Simulation summary

Task: estimate the DFT-PBEsol result for Ag2B2SSe3 (space group P1) (P1-type order, 50% pairs of dissimilar atoms).
Answer: V/N 17.7 Å³/atom

Q: What does PET-OMat-S (machine-learned potential) give for Mn4CuTe8 (space group F-43m)?
A: The V/N is 26.5 Å³/atom.

Q: What does DFT-PBEsol give for Mg2Mn2S3Se (space group Cm)?
A: The V/N is 22.1 Å³/atom.

Task: estimate the DFT-PBEsol result for Fe5IrSi2 (space group P-4m2).
Answer: V/N 11.2 Å³/atom

Task: estimate the SevenNet-l3i5 (machine-learned potential) result for Zr2Mo2CN3 (space group Imm2).
Answer: V/N 11.8 Å³/atom

Q: What does DFT-PBEsol give for SrAu2SiS4 (space group I222)?
A: The V/N is 22.6 Å³/atom.

Q: What does PET-OMAD-S+D3(BJ) (machine-learned potential) give for C6H4F4Br2P2 (space group P-1) (3 GPa)?
A: The V/N is 12.5 Å³/atom.

Q: What does SevenNet-0 (machine-learned potential) give for Mg2ZrVN4 (space group P2/m)?
A: The V/N is 10.7 Å³/atom.

Q: What does DFT-r2SCAN give for Ba3MnSb2O6 (space group P-3m1)?
A: The V/N is 17.4 Å³/atom.

Task: estimate the DFT-PBEsol result for Cr2WCo5 (space group Cmmm).
Answer: V/N 10.9 Å³/atom

Q: What does DFT-r2SCAN give for TaCu2 (space group Fd-3m) (+1.6% biaxial strain in the (110) plane)?
A: The V/N is 13.7 Å³/atom.

Q: What does DFT (LDA) give for La4InGaN2 (space group P-6m2)?
A: The V/N is 23.1 Å³/atom.